Crystal, Space group, Method, Remark, Net magnetic moment [μB per atom]
Co3Ir, Pm-3m, DFT-r2SCAN, -, 1.75
ordered Bi2Te1.5S1.5, R3m, HSE06+D3, -, 0.00
IrTm3, Pnma, DFT-r2SCAN, 4f moments left out, 0.00
P3SZr2, P4mm, DFT-r2SCAN, -, 0.00
OZr2, P-3m1, DFT-r2SCAN, -, 0.00
neodymium(III) sulfate, C2/c, DFT-HSE06, 4f moments left out, 0.00
RbAu2AsS4, I222, r2SCAN+rVV10, -, 0.00
Ba2FN, R-3m, DFT-r2SCAN, -, 0.00
ordered Ge0.125Si0.875, P-43m, r2SCAN+rVV10, -, 0.00
Ga4Mn3Ni9, Pm-3m, DFT-r2SCAN, -, 0.95
Cd2O7Rb2Si2, P-31m, r2SCAN+rVV10, -, 0.00
Cd2HgO3, R-3m, DFT-r2SCAN, -, 0.00
BaSm5Al3Si9ON20, P1, DFT-HSE06, 4f moments left out, 0.00
AgNb2Te4, Pm, r2SCAN+rVV10, -, 0.00
wolframite-type magnesium molybdate, P2/c, DFT-r2SCAN, -, 0.00
Cs2Ge3O9Ti, P63/m, r2SCAN+rVV10, -, 0.00